First-principles data

Task: estimate the r2SCAN meta-GGA result for BeV3N4 (P63mc) (remark: the magnetic order is undecided).
Answer: largest atomic magnetic moment 0.75 Bohr magnetons, J_s 0.18 T and absolute spin polarisation at the Fermi level 86 %

Q: What does HSE06 hybrid DFT give for RbBC8 (Pm)?
A: The calculated minimum direct band gap is 0.54 eV.

Task: estimate the r2SCAN meta-GGA result for the (120) surface plane of Ti-Mn-Sn compound Ti7Mn8Sn5 (I4/m).
Answer: specific surface energy 1.46 J m-2

Q: What does r2SCAN meta-GGA give for the Hf-Mn-Zn compound HfMnZn2 (R3m)?
A: The total magnetic moment per atom is 0.44 μB/atom.

Q: What does r2SCAN+rVV10 give for PbWS4 (lead tungsten sulfide) (I41/a)?
A: The calculated minimum direct band gap is 1.22 eV.

Q: What does r2SCAN+rVV10 give for TiSe3 (P21/m)?
A: The volume is 21.8 Å³ per atom.

Task: estimate the r2SCAN meta-GGA result for TiMn2Rh (P4/mmm).
Answer: largest atomic magnetic moment 3.59 Bohr magnetons, J_s 0.00 T, absolute spin polarisation at the Fermi level 0.00 % and energy of the lowest non-ferromagnetic order relative to the ferromagnetic state -15 meV per magnetic atom

Task: estimate the r2SCAN meta-GGA result for the (013) surface plane of La2RuN3 (lanthanum ruthenium nitride) (Immm).
Answer: work function 3.53 eV

Q: What does r2SCAN+DMFT at 600 K with a fixed double counting give for the Mn-Ru compound MnRu (Pm-3m) (double counting: fixed, bands: r2scan, kelvin: 600)?
A: The magnetic-ion PDOS normalized to the total DOS at the poorer DMFT gap edge (0 when the gap is absent or determined by a wide band) is 0.00 %.

Q: What does r2SCAN meta-GGA give for Cr4GaGeC2 (P63/mmc) (remark: the magnetic order is undecided)?
A: The largest atomic magnetic moment is 2.02 Bohr magnetons, the J_s is 0.00 T, the absolute spin polarisation at the Fermi level is 0.00 % and the energy of the lowest non-ferromagnetic order relative to the ferromagnetic state is -61 meV per magnetic atom.

Task: estimate the r2SCAN+rVV10 result for the (110) surface plane of Mn2NbSi (manganese niobium silicide) (Fm-3m).
Answer: work function 4.72 eV

Q: What does r2SCAN meta-GGA give for the Ti-Co-Pd compound Ti4Co3Pd9 (P-3m1)?
A: The calculated band gap is 0.00 eV.